First-principles data

* non-crystalline InGaZnO4, In atom (bonded to 5 O; 3.46 Å from the defect) at an O vacancy holding one H (charge -1; as H on metal; the missing O was bonded to 1 In, 1 Ga and 1 Zn; nearest metals In at 1.6 Å, Ga at 1.7 Å, Zn at 2.5 Å, Zn at 2.7 Å and Ga at 3.7 Å): HSE06 on r²SCAN geometries (remark: such values missed their lab check, which had only other elements; a learned potential made the glass; metals trap two of the electrons, and in HSE06 such forms are almost never as stable as charge +1) quadrupole coupling C_Q of ¹¹⁵In 203 MHz